HSE06 (partly with r²SCAN force constants) + T-matrix and Boltzmann transport gives As_{Si} in 3C-silicon carbide in F-43m (charge state +1, free-carrier scattering neglected, defect concentration 1 × 10²⁰ cm⁻³) (remark: the same calculation in r2SCAN missed its lab check on dopants that give free carriers; the defect's scattering is probably a little low; may not be converged in the phonon mesh) a lattice thermal conductivity at 300 K with defect scattering from force-constant changes only of 523 W/m·K.